First-principles data

Within DFT-HSE06, a neutral yttrium vacancy defect (site 3 of 3) in LaY<sub>5</sub>Al<sub>4</sub> [No. 123] (40-atom simulation cell) is found to have a mean density of states in a window of roughly ±0.4 eV centred on E<sub>F</sub> of 0.544 states/eV per atom.
MgTaNi<sub>2</sub> [No. 123] was studied in r2SCAN+SOC, where its mean density of states in a window of roughly ±0.4 eV centred on E<sub>F</sub> equals 0.598 states/eV per atom.
A substitutional selenium impurity at the boron site in AlB2-type TiB<sub>2</sub> (1 in every 16 substituted) was studied in SCAN, where its mean density of states in a window of roughly ±0.4 eV centred on E<sub>F</sub> equals 0.283 states/eV per atom.
Within DFT-PBEsol, Hf<sub>3</sub>Ti<sub>3</sub>CuTe<sub>2</sub> [No. 189] is found to have a mean density of states in a window of roughly ±0.4 eV centred on E<sub>F</sub> of 0.760 states/eV per atom and a ΔH<sub>mix</sub> relative to Hf<sub>6</sub>CuTe<sub>2</sub> (P-62m) and Ti<sub>6</sub>CuTe<sub>2</sub> (P-62m) of 57.93 meV/atom.
Within DFT (LDA), a substitutional tantalum impurity at the hafnium site in CaHfIr [No. 129] (1 in every 8 substituted) is found to have a mean density of states in a window of roughly ±0.4 eV centred on E<sub>F</sub> of 0.875 states/eV per atom.
Within r2SCAN+rVV10, Co substituting for Fe in Ba3RuFe2O9 [P-3m1] (1 in 4) is found to have a mean density of states in a window of roughly ±0.4 eV centred on E<sub>F</sub> of 0.283 states/eV per atom, a spin polarization P close to the Fermi level of 23.96 %, a total magnetization of the cell of 21.54 μ_B and a maximum atom-resolved spin moment of 3.603 μ_B.
CrPt<sub>6</sub>In [No. 123] was studied in BEEF-vdW, where its mean density of states in a window of roughly ±0.4 eV centred on E<sub>F</sub> equals 0.946 states/eV per atom, its spin polarization P close to the Fermi level equals 41.24 % and its maximum atom-resolved spin moment equals 2.708 μ_B.
Y<sub>8</sub>CTe<sub>3</sub>S<sub>3</sub> [No. 166] was studied in DFT (LDA), where its mean density of states in a window of roughly ±0.4 eV centred on E<sub>F</sub> equals 0.465 states/eV per atom.